Simulation summary

At the OFR2 level, Ni3AuIn8 (Pm-3m) shows a volume of 20.2 Å^3/atom.